Relaxed structures from a DFT study of C on As's site next to Si on Ga's site in GaAs (F-43m)

They can include metastable forms and reference structures, such as a clean host or a free molecule. Learned potentials proposed many of the starting structures, and made any amorphous part.

A periodic cell (As127CGa127Si), relaxed in HSE06:
256
Lattice="-11.3671 11.3671 11.3671 11.3671 -11.3671 11.3671 11.3671 11.3671 -11.3671" pbc="T T T"
Ga 11.354 8.586 -8.586
Ga 8.586 11.355 -8.586
As 7.104 7.104 -7.104
As 12.783 7.15 -7.149
As 9.957 9.957 -7.11
As 7.149 12.784 -7.149
Ga 5.68 5.68 -5.68
Ga 11.364 5.71 -5.71
Ga 8.526 8.526 -5.689
Ga 5.71 11.364 -5.709
As 7.089 4.254 -4.254
As 12.785 4.279 -4.279
As 4.254 7.089 -4.254
As 9.942 7.106 -4.265
As 7.106 9.942 -4.265
As 4.279 12.785 -4.279
Ga 11.366 2.85 -2.85
Ga 2.85 11.366 -2.85
Ga 5.645 2.839 -2.838
Ga 17.052 2.842 -2.842
Ga 2.838 5.645 -2.838
Ga 8.514 5.678 -2.843
Ga 14.209 5.687 -2.846
Ga 5.678 8.514 -2.843
Ga 11.364 8.525 -2.841
Ga 8.525 11.364 -2.841
Ga 5.687 14.209 -2.846
Ga 2.842 17.052 -2.842
As 7.089 1.421 -1.421
As 12.786 1.423 -1.423
As 18.48 1.424 -1.424
As 4.159 4.159 -1.399
As 9.944 4.263 -1.422
As 15.63 4.264 -1.422
As 1.421 7.089 -1.421
As 7.067 7.067 -1.416
As 12.788 7.105 -1.421
As 4.263 9.944 -1.423
As 9.934 9.935 -1.418
As 1.423 12.786 -1.423
As 7.105 12.788 -1.421
As 4.264 15.63 -1.422
As 1.424 18.48 -1.424
C 1.327 1.328 -1.328
Si 0.227 0.227 -0.227
Ga 2.577 2.578 -0.195
Ga 5.667 -0.004 0.005
Ga 11.367 -0.004 0.004
Ga 17.05 0.01 -0.01
Ga 8.519 2.835 -0.007
Ga 14.207 2.847 0.002
Ga 5.617 5.617 -0.009
Ga -0.005 5.667 0.005
Ga 11.365 5.683 0
Ga 2.835 8.519 -0.007
Ga 8.502 8.502 -0.002
Ga -0.004 11.367 0.004
Ga 5.683 11.365 0
Ga 11.363 11.363 0
Ga 2.847 14.207 0.001
Ga 0.01 17.05 -0.01
As 1.387 -1.298 1.298
As -1.298 1.388 1.298
As 4.202 1.438 1.348
As 1.437 4.202 1.348
As 7.103 -1.418 1.419
As 12.785 -1.433 1.433
As 18.477 -1.41 1.41
As 9.946 1.423 1.421
As 15.629 1.422 1.42
As 7.096 4.257 1.412
As 12.79 4.272 1.429
As -1.419 7.103 1.419
As 4.256 7.096 1.412
As 9.943 7.102 1.421
As 1.423 9.946 1.421
As 7.102 9.943 1.421
As -1.433 12.785 1.433
As 4.272 12.79 1.429
As 1.422 15.629 1.42
As -1.41 18.477 1.41
Ga 5.685 -2.839 2.839
Ga 17.056 -2.841 2.841
Ga 2.85 0.029 2.812
Ga 8.524 0 2.841
Ga 14.209 -0.003 2.842
Ga 0.028 2.85 2.812
Ga 5.643 2.84 2.797
Ga 11.366 2.846 2.844
Ga 17.058 2.841 2.836
Ga 2.839 5.643 2.797
Ga -2.839 5.685 2.839
Ga 8.518 5.681 2.837
Ga 0 8.524 2.841
Ga 5.681 8.518 2.837
Ga 11.367 8.527 2.844
Ga 2.846 11.366 2.844
Ga 8.526 11.367 2.844
Ga -0.003 14.209 2.842
Ga -2.841 17.056 2.841
Ga 2.841 17.058 2.836
Ga 11.369 -2.865 2.865
Ga 14.21 5.698 2.856
Ga -2.865 11.37 2.865
Ga 5.698 14.21 2.855
As 4.247 -1.416 4.242
As 7.08 1.426 4.236
As -1.417 4.247 4.242
As 1.426 7.08 4.236
As 7.105 -4.262 4.262
As 12.783 -4.3 4.301
As 9.946 -1.424 4.265
As 15.632 -1.425 4.261
As 1.424 1.424 4.255
As 12.788 1.421 4.262
As 4.258 4.259 4.253
As 9.944 4.271 4.266
As 15.636 4.264 4.261
As -4.262 7.105 4.263
As 7.105 7.105 4.263
As 12.793 7.131 4.287
As -1.424 9.946 4.265
As 4.271 9.945 4.266
As 9.949 9.949 4.264
As -4.301 12.783 4.301
As 1.421 12.788 4.262
As 7.131 12.793 4.287
As -1.425 15.632 4.262
As 4.264 15.636 4.261
Ga 5.69 -5.685 5.685
Ga 11.376 -5.75 5.75
Ga 14.21 -2.853 5.689
Ga 2.841 -2.835 5.676
Ga 8.53 -2.849 5.686
Ga 0.01 0.01 5.684
Ga 5.676 0.002 5.67
Ga 11.368 -0.002 5.684
Ga -2.836 2.841 5.676
Ga 2.842 2.843 5.682
Ga 8.512 2.843 5.669
Ga 14.213 2.842 5.68
Ga -5.685 5.691 5.686
Ga 0.002 5.676 5.67
Ga 5.682 5.682 5.677
Ga 11.369 5.697 5.691
Ga -2.85 8.531 5.687
Ga 2.843 8.512 5.669
Ga 8.528 8.528 5.682
Ga -0.002 11.368 5.684
Ga 5.697 11.369 5.691
Ga 11.362 11.363 5.7
Ga -2.854 14.21 5.689
Ga 2.842 14.213 5.68
Ga -5.75 11.376 5.75
As 7.114 -7.108 7.109
As 4.264 -4.261 7.098
As 9.955 -4.271 7.111
As 1.422 -1.42 7.105
As 7.102 -1.422 7.096
As 12.79 -1.423 7.104
As -1.42 1.422 7.105
As 4.264 1.422 7.104
As 9.938 1.423 7.095
As -4.261 4.264 7.098
As 1.422 4.264 7.104
As 7.106 4.269 7.104
As 12.789 4.263 7.103
As -7.109 7.114 7.109
As -1.423 7.102 7.096
As 4.269 7.106 7.104
As 9.951 7.125 7.12
As 1.423 9.938 7.095
As -4.272 9.955 7.111
As 7.125 9.951 7.12
As -1.423 12.79 7.104
As 4.263 12.789 7.103
As 12.766 -7.208 7.208
As -7.209 12.766 7.208
Ga 8.57 -5.724 8.528
Ga 5.698 -2.855 8.524
Ga 11.374 -2.848 8.533
Ga 2.847 -0.001 8.528
Ga 8.523 -0.001 8.521
Ga -0.001 2.847 8.528
Ga 5.687 2.846 8.525
Ga 11.366 2.84 8.52
Ga -2.855 5.698 8.524
Ga 2.846 5.687 8.525
Ga 8.531 5.691 8.527
Ga -0.001 8.523 8.521
Ga 5.691 8.531 8.526
Ga -5.724 8.57 8.528
Ga 11.395 8.555 8.517
Ga -2.848 11.375 8.533
Ga 2.84 11.366 8.52
Ga 8.555 11.396 8.517
Ga 11.562 -8.789 8.789
Ga -8.79 11.562 8.79
As 10.019 -7.165 9.93
As 7.131 -4.287 9.941
As 4.272 -1.429 9.945
As 9.946 -1.421 9.944
As 1.423 1.423 9.948
As 7.105 1.421 9.946
As -1.429 4.272 9.945
As 4.279 4.279 9.949
As 9.947 4.262 9.946
As -4.287 7.131 9.941
As 1.421 7.105 9.946
As -1.421 9.946 9.944
As 4.262 9.947 9.946
As -7.165 10.02 9.93
As 7.149 7.15 9.951
As 10.069 10.069 9.98
Ga 8.555 -8.517 11.339
Ga -8.517 8.556 11.339
Ga 5.697 -5.691 11.365
Ga 2.846 -2.844 11.368
Ga 8.526 -2.843 11.368
Ga 5.683 0.001 11.369
Ga -2.844 2.847 11.368
Ga 8.525 2.841 11.37
Ga 2.85 2.85 11.368
Ga -5.691 5.697 11.365
Ga 0 5.683 11.369
Ga 5.71 5.71 11.37
Ga -2.844 8.527 11.368
Ga 2.841 8.525 11.37
Ga 8.586 8.586 11.38
As 7.125 -7.12 12.784
As 4.271 -4.265 12.79
As 1.423 -1.421 12.788
As 7.102 -1.421 12.791
As -1.421 1.423 12.788
As 4.263 1.423 12.79
As -4.266 4.271 12.79
As 1.423 4.263 12.79
As 7.106 4.265 12.792
As -7.12 7.125 12.784
As -1.421 7.102 12.791
As 4.265 7.106 12.792
Ga 5.681 -2.836 14.217
Ga 2.834 0.007 14.215
Ga 0.007 2.835 14.215
Ga 5.678 2.843 14.221
Ga -2.837 5.681 14.217
Ga 2.843 5.678 14.221
As 4.256 -1.412 15.639
As 1.421 1.421 15.645
As -1.412 4.257 15.639
As 4.254 4.254 15.645
Ga 2.839 -2.797 17.091
Ga -2.797 2.84 17.091
Ga 2.838 2.839 17.09
As 1.437 -1.347 18.532
As -1.348 1.438 18.532

A periodic cell (As127CGa127Si), relaxed in DD-r2SCAN (8.6% exact exchange):
256
Lattice="-11.3151 11.3151 11.3151 11.3151 -11.3151 11.3151 11.3151 11.3151 -11.3151" pbc="T T T"
Ga 11.303 8.545 -8.545
Ga 8.544 11.303 -8.545
As 7.071 7.072 -7.072
As 12.725 7.116 -7.115
As 9.91 9.911 -7.077
As 7.115 12.726 -7.115
Ga 5.654 5.654 -5.654
Ga 11.312 5.683 -5.683
Ga 8.487 8.487 -5.663
Ga 5.682 11.313 -5.683
As 12.726 4.26 -4.259
As 4.259 12.727 -4.259
As 7.057 4.236 -4.235
As 4.235 7.058 -4.235
As 9.896 7.073 -4.245
As 7.073 9.897 -4.245
Ga 5.621 2.826 -2.826
Ga 11.313 2.837 -2.837
Ga 16.973 2.83 -2.829
Ga 2.826 5.621 -2.826
Ga 8.475 5.653 -2.83
Ga 14.143 5.661 -2.833
Ga 5.652 8.475 -2.83
Ga 11.312 8.486 -2.828
Ga 2.837 11.314 -2.837
Ga 8.486 11.312 -2.828
Ga 5.66 14.144 -2.833
Ga 2.829 16.974 -2.829
As 7.057 1.415 -1.415
As 12.727 1.417 -1.417
As 18.394 1.418 -1.417
As 4.143 4.143 -1.394
As 9.898 4.244 -1.416
As 15.558 4.245 -1.416
As 7.035 7.035 -1.409
As 1.414 7.058 -1.415
As 12.729 7.073 -1.415
As 4.243 9.899 -1.416
As 9.889 9.889 -1.411
As 1.416 12.728 -1.417
As 7.072 12.73 -1.415
As 4.244 15.559 -1.416
As 1.417 18.395 -1.417
C 1.325 1.326 -1.325
Si 0.226 0.226 -0.226
Ga 2.571 2.572 -0.193
Ga 5.641 -0.004 0.005
Ga 11.315 -0.004 0.004
Ga 16.971 0.01 -0.009
Ga 8.48 2.822 -0.007
Ga 14.141 2.834 0.002
Ga -0.005 5.642 0.005
Ga 5.593 5.593 -0.008
Ga 11.313 5.657 0
Ga 2.821 8.48 -0.007
Ga 8.463 8.464 -0.002
Ga -0.005 11.315 0.004
Ga 5.657 11.313 0
Ga 11.31 11.311 0
Ga 2.833 14.142 0.002
Ga 0.009 16.972 -0.009
As 1.383 -1.297 1.297
As -1.297 1.384 1.297
As 4.184 1.431 1.343
As 1.43 4.184 1.343
As 7.07 -1.412 1.412
As 12.726 -1.426 1.426
As 18.392 -1.404 1.404
As 9.9 1.417 1.415
As 15.557 1.415 1.414
As 7.063 4.237 1.406
As 12.73 4.253 1.422
As -1.413 7.071 1.412
As 4.237 7.064 1.406
As 9.897 7.07 1.415
As 1.416 9.901 1.415
As 7.069 9.898 1.415
As -1.426 12.726 1.426
As 4.252 12.731 1.422
As 1.415 15.558 1.414
As -1.405 18.392 1.404
Ga 5.659 -2.826 2.826
Ga 16.977 -2.828 2.828
Ga 2.837 0.027 2.801
Ga 8.484 0 2.828
Ga 14.143 -0.003 2.829
Ga 0.027 2.838 2.801
Ga 5.617 2.826 2.785
Ga 11.314 2.833 2.831
Ga 16.979 2.828 2.823
Ga 2.826 5.618 2.785
Ga -2.827 5.659 2.826
Ga 8.478 5.655 2.824
Ga 14.145 5.672 2.842
Ga -0.001 8.485 2.828
Ga 5.654 8.479 2.824
Ga 11.314 8.488 2.831
Ga 2.833 11.314 2.831
Ga 8.487 11.315 2.831
Ga -0.003 14.144 2.829
Ga 5.671 14.145 2.842
Ga -2.828 16.978 2.828
Ga 2.827 16.98 2.823
Ga 11.317 -2.851 2.851
Ga -2.852 11.317 2.851
As 7.072 -4.243 4.243
As 4.228 -1.41 4.224
As 9.9 -1.417 4.245
As 15.56 -1.418 4.242
As 1.417 1.418 4.236
As 7.048 1.419 4.217
As 12.729 1.415 4.243
As -1.411 4.228 4.224
As 4.239 4.239 4.234
As 15.564 4.244 4.242
As 9.898 4.251 4.246
As 1.419 7.048 4.217
As -4.243 7.072 4.243
As 7.072 7.072 4.243
As -1.418 9.901 4.245
As 4.251 9.899 4.246
As 9.903 9.903 4.245
As 1.414 12.73 4.243
As -1.419 15.561 4.242
As 4.244 15.564 4.242
As 12.724 -4.28 4.28
As 12.734 7.098 4.267
As -4.28 12.725 4.28
As 7.097 12.734 4.267
Ga 5.65 0.002 5.645
Ga 8.472 2.83 5.643
Ga 0.001 5.651 5.645
Ga 2.829 8.473 5.643
Ga 5.664 -5.659 5.66
Ga 11.323 -5.722 5.722
Ga 2.827 -2.823 5.65
Ga 8.491 -2.836 5.66
Ga 14.144 -2.84 5.663
Ga 0.009 0.01 5.658
Ga 11.315 -0.002 5.658
Ga -2.823 2.828 5.65
Ga 2.829 2.83 5.656
Ga 14.147 2.829 5.655
Ga -5.66 5.664 5.66
Ga 5.655 5.656 5.651
Ga 11.316 5.67 5.665
Ga -2.837 8.491 5.66
Ga 8.489 8.489 5.656
Ga -5.722 11.324 5.722
Ga -0.002 11.316 5.658
Ga 5.67 11.317 5.665
Ga 11.31 11.311 5.673
Ga -2.84 14.145 5.663
Ga 2.828 14.148 5.655
As 7.08 -7.076 7.076
As 9.909 -4.252 7.078
As 4.244 -4.242 7.066
As 1.415 -1.413 7.073
As 7.069 -1.416 7.064
As 12.731 -1.416 7.072
As -1.414 1.415 7.073
As 4.244 1.416 7.072
As 9.892 1.416 7.063
As -4.242 4.244 7.066
As 1.415 4.245 7.072
As 7.073 4.249 7.071
As 12.73 4.244 7.07
As -7.077 7.081 7.076
As -1.417 7.069 7.064
As 4.249 7.073 7.071
As 9.904 7.092 7.087
As -4.252 9.909 7.078
As 1.415 9.893 7.063
As 7.091 9.905 7.087
As -1.417 12.731 7.072
As 4.243 12.731 7.07
As 12.709 -7.172 7.172
As -7.172 12.709 7.172
Ga 8.53 -5.697 8.489
Ga 5.671 -2.842 8.485
Ga 11.322 -2.835 8.493
Ga 2.833 -0.001 8.489
Ga 8.484 -0.001 8.482
Ga -0.002 2.834 8.489
Ga 5.66 2.833 8.487
Ga 11.313 2.827 8.481
Ga -2.843 5.672 8.485
Ga 2.832 5.661 8.487
Ga 8.492 5.665 8.487
Ga -5.698 8.53 8.489
Ga -0.001 8.484 8.482
Ga 5.664 8.492 8.487
Ga 11.342 8.515 8.478
Ga -2.835 11.322 8.493
Ga 2.826 11.314 8.481
Ga 8.514 11.343 8.478
Ga 11.508 -8.743 8.744
Ga -8.744 11.509 8.744
As 9.972 -7.131 9.885
As 7.097 -4.267 9.896
As 4.252 -1.422 9.899
As 9.9 -1.414 9.899
As 1.416 1.417 9.902
As 7.072 1.415 9.901
As 9.901 4.243 9.9
As -1.423 4.253 9.899
As 4.259 4.26 9.903
As -4.267 7.098 9.896
As 1.414 7.073 9.901
As 7.115 7.116 9.905
As -1.415 9.9 9.899
As 4.242 9.902 9.9
As -7.132 9.972 9.885
As 10.018 10.019 9.932
Ga 8.514 -8.477 11.288
Ga 5.67 -5.664 11.313
Ga 2.833 -2.831 11.316
Ga 8.487 -2.83 11.316
Ga 5.657 0 11.317
Ga -2.831 2.833 11.316
Ga 2.837 2.837 11.316
Ga 8.486 2.828 11.318
Ga -5.665 5.67 11.313
Ga 0 5.657 11.317
Ga 5.682 5.683 11.318
Ga -8.478 8.515 11.288
Ga -2.831 8.488 11.316
Ga 2.828 8.486 11.318
Ga 8.544 8.545 11.327
As 7.091 -7.087 12.726
As 4.251 -4.246 12.731
As 1.416 -1.415 12.73
As 7.069 -1.415 12.733
As -1.415 1.417 12.73
As 4.243 1.416 12.732
As 1.415 4.244 12.732
As 7.073 4.245 12.733
As -4.246 4.251 12.731
As -7.087 7.092 12.726
As -1.415 7.07 12.733
As 4.245 7.073 12.733
Ga 5.654 -2.824 14.151
Ga 2.821 0.007 14.15
Ga 0.006 2.822 14.15
Ga 5.652 2.83 14.155
Ga -2.824 5.655 14.151
Ga 2.829 5.653 14.155
As 4.237 -1.406 15.567
As 1.414 1.415 15.573
As -1.406 4.237 15.567
As 4.235 4.235 15.573
Ga 2.826 -2.785 17.012
Ga -2.785 2.826 17.012
Ga 2.826 2.826 17.009
As 1.43 -1.343 18.446
As -1.343 1.431 18.446

A periodic cell (As127CGa127Si), relaxed in r2SCAN:
256
Lattice="-11.3357 11.3357 11.3357 11.3357 -11.3357 11.3357 11.3357 11.3357 -11.3357" pbc="T T T"
Ga 11.323 8.56 -8.56
Ga 8.56 11.323 -8.56
As 7.084 7.085 -7.084
As 12.748 7.129 -7.128
As 9.928 9.929 -7.089
As 7.128 12.749 -7.128
Ga 5.664 5.664 -5.664
Ga 11.332 5.693 -5.693
Ga 8.502 8.502 -5.673
Ga 5.693 11.333 -5.693
As 12.75 4.267 -4.267
As 9.914 7.086 -4.253
As 7.086 9.915 -4.253
As 4.267 12.75 -4.267
As 7.07 4.243 -4.243
As 4.242 7.07 -4.243
Ga 5.631 2.831 -2.831
Ga 11.334 2.843 -2.842
Ga 17.004 2.835 -2.834
Ga 2.83 5.631 -2.831
Ga 8.49 5.663 -2.835
Ga 14.169 5.671 -2.838
Ga 5.662 8.491 -2.835
Ga 11.332 8.502 -2.834
Ga 2.842 11.335 -2.842
Ga 8.501 11.333 -2.834
Ga 5.671 14.17 -2.838
Ga 2.834 17.005 -2.835
As 7.07 1.417 -1.417
As 12.751 1.42 -1.419
As 18.428 1.42 -1.42
As 4.149 4.15 -1.396
As 9.916 4.251 -1.418
As 15.586 4.253 -1.418
As 7.047 7.048 -1.412
As 1.417 7.07 -1.417
As 12.752 7.085 -1.417
As 4.251 9.917 -1.419
As 9.907 9.907 -1.414
As 1.419 12.751 -1.419
As 7.085 12.753 -1.417
As 4.252 15.587 -1.418
As 1.42 18.428 -1.42
C 1.326 1.328 -1.327
Si 0.226 0.227 -0.226
Ga 2.575 2.576 -0.194
Ga 5.652 -0.005 0.005
Ga 11.336 -0.004 0.004
Ga 17.002 0.01 -0.009
Ga 8.495 2.827 -0.007
Ga 14.167 2.839 0.002
Ga 5.603 5.603 -0.008
Ga -0.005 5.652 0.005
Ga 11.333 5.668 0
Ga 2.826 8.496 -0.007
Ga 8.479 8.479 -0.002
Ga -0.005 11.336 0.004
Ga 5.667 11.334 0
Ga 11.331 11.332 0
Ga 2.838 14.168 0.001
Ga 0.009 17.003 -0.01
As 1.386 -1.3 1.3
As -1.3 1.387 1.3
As 4.191 1.433 1.345
As 1.432 4.192 1.345
As 7.083 -1.414 1.415
As 12.749 -1.428 1.429
As 18.425 -1.407 1.407
As 9.918 1.419 1.418
As 15.585 1.418 1.416
As 7.076 4.245 1.408
As 12.754 4.26 1.425
As -1.415 7.084 1.415
As 4.244 7.077 1.408
As 9.915 7.083 1.417
As 1.418 9.919 1.418
As 7.082 9.916 1.417
As -1.429 12.75 1.429
As 4.26 12.754 1.425
As 1.417 15.586 1.416
As -1.407 18.425 1.407
Ga 5.669 -2.831 2.831
Ga 17.008 -2.833 2.833
Ga 2.842 0.028 2.806
Ga 8.5 0 2.833
Ga 14.169 -0.003 2.834
Ga 0.027 2.843 2.806
Ga 5.627 2.832 2.79
Ga 11.335 2.838 2.836
Ga 17.01 2.833 2.828
Ga 2.831 5.628 2.79
Ga -2.832 5.67 2.831
Ga 8.494 5.665 2.829
Ga 14.17 5.682 2.847
Ga -0.001 8.5 2.833
Ga 5.665 8.494 2.829
Ga 11.335 8.503 2.836
Ga 2.838 11.335 2.836
Ga 8.502 11.335 2.835
Ga -0.003 14.169 2.834
Ga 5.682 14.171 2.847
Ga -2.834 17.008 2.833
Ga 2.833 17.011 2.828
Ga 11.338 -2.856 2.857
Ga -2.857 11.338 2.857
As 4.236 -1.413 4.232
As 15.588 -1.421 4.25
As 1.42 1.42 4.243
As 7.061 1.422 4.225
As -1.413 4.237 4.232
As 4.246 4.247 4.242
As 15.592 4.252 4.25
As 1.421 7.061 4.225
As -1.421 15.589 4.25
As 4.251 15.593 4.25
As 7.085 -4.25 4.251
As 12.747 -4.288 4.288
As 9.918 -1.42 4.253
As 12.753 1.417 4.25
As 9.917 4.259 4.254
As -4.251 7.085 4.251
As 7.085 7.085 4.251
As 12.757 7.111 4.275
As -1.42 9.919 4.253
As 4.258 9.917 4.254
As 9.921 9.921 4.252
As -4.289 12.748 4.288
As 1.417 12.753 4.25
As 7.11 12.758 4.275
Ga 5.674 -5.669 5.67
Ga 11.343 -5.732 5.733
Ga 2.833 -2.828 5.661
Ga 8.506 -2.841 5.671
Ga 14.17 -2.845 5.673
Ga 0.009 0.01 5.669
Ga 5.66 0.002 5.655
Ga 11.336 -0.002 5.668
Ga -2.828 2.833 5.661
Ga 2.834 2.835 5.667
Ga 8.488 2.835 5.654
Ga 14.173 2.834 5.665
Ga -5.67 5.675 5.67
Ga 0.002 5.661 5.655
Ga 5.666 5.666 5.661
Ga 11.337 5.681 5.675
Ga -2.842 8.507 5.671
Ga 2.835 8.488 5.654
Ga 8.504 8.505 5.666
Ga -5.733 11.344 5.733
Ga -0.002 11.336 5.668
Ga 5.68 11.338 5.675
Ga 11.33 11.331 5.684
Ga -2.846 14.171 5.673
Ga 2.833 14.174 5.665
As 7.093 -7.089 7.089
As 9.927 -4.259 7.091
As 4.251 -4.249 7.079
As 1.417 -1.416 7.086
As 7.082 -1.418 7.077
As 12.754 -1.419 7.085
As -1.416 1.418 7.086
As 4.252 1.419 7.085
As 9.91 1.419 7.075
As -4.25 4.252 7.079
As 1.418 4.253 7.085
As 7.086 4.257 7.084
As 12.754 4.251 7.083
As -7.089 7.094 7.089
As -1.419 7.082 7.077
As 4.256 7.086 7.084
As 9.922 7.104 7.1
As -4.26 9.928 7.091
As 1.418 9.911 7.075
As 7.104 9.923 7.1
As -1.42 12.754 7.085
As 4.251 12.754 7.083
As 12.732 -7.185 7.186
As -7.186 12.732 7.186
Ga 8.545 -5.707 8.504
Ga 5.682 -2.847 8.5
Ga 11.342 -2.84 8.509
Ga 2.838 -0.001 8.504
Ga 8.499 0 8.497
Ga -0.002 2.839 8.504
Ga 5.671 2.838 8.502
Ga 11.334 2.832 8.497
Ga -2.848 5.682 8.5
Ga 2.838 5.671 8.502
Ga 8.507 5.675 8.503
Ga -5.708 8.546 8.504
Ga -0.001 8.5 8.497
Ga 5.675 8.508 8.503
Ga 11.363 8.53 8.493
Ga -2.84 11.343 8.509
Ga 2.831 11.334 8.497
Ga 8.529 11.363 8.493
Ga 11.529 -8.76 8.76
Ga -8.761 11.53 8.76
As 9.99 -7.144 9.903
As 7.11 -4.274 9.914
As 4.26 -1.425 9.917
As 9.918 -1.417 9.917
As 1.419 1.42 9.92
As 7.085 1.417 9.919
As -1.425 4.26 9.917
As 4.267 4.267 9.921
As 9.919 4.25 9.918
As -4.275 7.111 9.914
As 1.417 7.085 9.919
As 7.128 7.129 9.923
As -1.417 9.918 9.917
As 4.25 9.92 9.918
As -7.145 9.991 9.903
As 10.035 10.036 9.949
Ga 8.529 -8.492 11.308
Ga 5.68 -5.674 11.334
Ga 2.838 -2.836 11.336
Ga 8.502 -2.835 11.336
Ga 5.667 0.001 11.338
Ga -2.837 2.838 11.336
Ga 2.842 2.843 11.337
Ga 8.501 2.834 11.339
Ga -5.675 5.681 11.334
Ga 0 5.668 11.338
Ga 5.693 5.693 11.339
Ga -8.493 8.53 11.308
Ga -2.836 8.503 11.336
Ga 2.833 8.502 11.339
Ga 8.56 8.56 11.348
As 7.104 -7.099 12.749
As -7.1 7.104 12.749
As 4.258 -4.253 12.754
As 1.418 -1.417 12.753
As 7.082 -1.417 12.756
As -1.418 1.419 12.753
As 4.251 1.419 12.755
As -4.254 4.259 12.754
As 1.418 4.251 12.755
As 7.086 4.253 12.757
As -1.418 7.083 12.756
As 4.252 7.086 12.757
Ga 5.664 -2.829 14.177
Ga 2.826 0.007 14.176
Ga 0.007 2.827 14.176
Ga 5.662 2.835 14.181
Ga -2.829 5.665 14.177
Ga 2.835 5.663 14.181
As 4.244 -1.408 15.595
As 1.417 1.417 15.601
As -1.409 4.245 15.595
As 4.242 4.243 15.601
Ga 2.831 -2.79 17.043
Ga -2.791 2.832 17.043
Ga 2.83 2.831 17.04
As 1.432 -1.345 18.48
As -1.346 1.433 18.48
